{"compound": "adsorbed niobium cluster of 4 atoms on single-layer WS2", "system": "lowest form found, unreacted with the surface", "method": "HSE06+D3(BJ)//r2SCAN+rVV10", "remark": "the same calculation in r2SCAN+rVV10 missed its lab check", "binding energy per atom against free atoms (positive if bound) [eV]": 4.15, "energy to split into adsorbed clusters of 2 and 2 atoms [eV]": 3.48}
{"compound": "initially bare Si(100), with buckled dimers (p(2×2)), after adding 13.5 F per nm²", "system": "one impact of a neutral 15 eV Ar atom, incident along the normal, aimed at a point 0.1 Å from the middle of the widest gap between the top atoms, on a line that passes 1.44 Å from F 0.5 Å below the top and 0.89 Å from Si 3.5 Å below the top, slab at 0 K", "method": "r2SCAN molecular dynamics", "remark": "not checked against measurements; one trajectory, not a mean", "kinetic energy of the reflected Ar [eV]": 2.18, "share of its energy that the reflected Ar keeps [%]": 14.6, "exit angle of the reflected Ar (from the normal) [degrees]": 13, "scattering angle of the reflected Ar (from its incident direction) [degrees]": 167}
{"compound": "low-density non-crystalline SiO2", "system": "reaction Si-O + NH3 → Si-NH2 + H-O of one molecule with one Si-O bond, mean over 3 typical bonds", "method": "rev-vdW-DF2 on r2SCAN+rVV10 geometries", "remark": "barely checked against measurements; the glass is a bond-switching model; probably about 0.2 eV too low, to judge by coupled cluster on molecules; at some sites the starting state may be no true minimum; at some sites it includes the molecule's move from another atom, where it may react more easily", "activation barrier (from the molecule's lowest state beside the bond) [eV]": 1.99}
{"compound": "homoepitaxial Nb adatom at a close-packed step on Nb(110)", "method": "transition-state theory on RPBE with PBEsol's prefactor", "remark": "the same calculation in r2SCAN+rVV10 missed its lab check on barriers; the slab's magnetism may be an artefact", "rate per path of hopping on the terrace (25 °C) [s⁻¹]": 1.2e+08, "rate per path of hopping on the terrace (100 °C) [s⁻¹]": 8.1e+08, "rate per path of hopping on the terrace (250 °C) [s⁻¹]": 7e+09, "rate per path of hopping on the terrace (400 °C) [s⁻¹]": 2.3e+10}